DFT results

Compound; Symmetry; Method; Result
Ca3NpO6; R-3; r2SCAN shifted to the HSE06 gap; "index of refraction at 589 nm for light polarized perpendicular to the c-axis 1.91; refractive index n in the crystallographic c direction at λ = 589 nm 1.89"
Sr2SnS3; C2/c; r2SCAN+rVV10 shifted to the HSE06 gap; "589 nm index of refraction with vibration direction approximately normal to (100) 2.68; principal refractive index at 589 nm (axis inclined 6° to c) 2.68; b-axis refractive index at 589 nm 3.08"
HgScNpO6; #149; r2SCAN shifted to the HSE06 gap; "index of refraction at 589 nm for light polarized perpendicular to the c-axis 2.45; refractive index n in the crystallographic c direction at λ = 589 nm 2.24"
SrMn2Cl6; #162; r2SCAN+U+rVV10 shifted to the HSE06 gap; "index of refraction at 589 nm for light polarized perpendicular to the c-axis 1.78; refractive index n in the crystallographic c direction at λ = 589 nm 1.77"
Ni2UO2(PO4)2; #12; r2SCAN+U shifted to the HSE06 gap; "index of refraction at 589 nm almost perpendicular to the ab-plane 1.83; b-axis refractive index at 589 nm 1.92; 589 nm refractive index along an indicatrix axis inclined at 6° to a 1.95"
C17H16AgClN2; #2; r2SCAN+rVV10 shifted to the HSE06 gap; "principal refractive index at 589 nm (axis inclined 39° to c) 1.75; n(589 nm) at 55° from the b axis 1.83; 589 nm refractive index along an indicatrix axis inclined at 36° to a 1.89"
C13H13BrO3; Cc; r2SCAN+rVV10 shifted to the HSE06 gap; "589 nm refractive index along an indicatrix axis inclined at 14° to a 1.74; principal refractive index at 589 nm (axis inclined 26° to c) 1.76; b-axis refractive index at 589 nm 1.81"
MgHgS2; #8; r2SCAN shifted to the HSE06 gap; "principal refractive index at 589 nm (axis inclined 19° to c) 2.53; b-axis refractive index at 589 nm 2.67; 589 nm refractive index along an indicatrix axis inclined at 46° to a 2.70"